CdI2-type HfS$_2$, point defect $\mathrm{Cu_{Hf}}$ by r²SCAN+rVV10 -> net atomic charge of Cu from Bader analysis, defect charge state +1 0.66 e, net atomic charge of Cu from Bader analysis, defect charge state 0 0.82 e, net atomic charge of Cu from Bader analysis, defect charge state -2 0.78 e, net atomic charge of Cu from Bader analysis, defect charge state -3 0.51 e
CuCl2(001), top Cu atom (originally bonded to 4 Cl) carrying 1 OH (the surface has 1 Cl fewer), 1.67 nm² cell by r²SCAN+rVV10 (remark: a lower magnetic state may exist) -> Bader charge of the Cu atom 1.07 e, total ligand charge from Bader analysis -0.56 e, outward relaxation of the Cu atom -0.12 Å, shortest surface bond of the Cu atom 2.28 Å, number of bonds still linking the Cu atom to the surface 3
(110)-oriented CuCl surface, top Cu atom (originally bonded to 3 Cl) carrying 1 acac (the surface has 1 Cl fewer), 1.60 nm² supercell by r²SCAN+rVV10 (remark: the whole slab distorted, so it may not be the real surface) -> Bader charge of the Cu atom 0.70 e, total ligand charge from Bader analysis -0.72 e, outward relaxation of the Cu atom 0.09 Å, shortest surface bond of the Cu atom 2.24 Å, number of bonds still linking the Cu atom to the surface 2